Crystal	Case	Functional	Remark	Segregation-induced change in GB specific resistance [fΩ m²]	AR [fΩ m²]	R̄ [%]	Landauer G/A [×10¹⁵ S/m²]
Zn substituting for Ru at the Σ3 (111)[1-10] symmetric tilt grain boundary in CsCl-type RuAl	1.62 solute atoms per nm²	PBEsol + Landauer transport	the same calculation in r2SCAN missed its lab check on pure metals' clean boundaries; may not be converged	0.34	1.84	71.8	0.3913
Ru substituting for Al at the Σ5 (310)[001] symmetric tilt grain boundary in L12 Al$_{3}$Sc	0.95 solute atoms/nm²	PBEsol + Landauer transport	the same calculation in r2SCAN missed its lab check on pure metals' clean boundaries; may not be converged	0.040	1.80	51.1	0.2839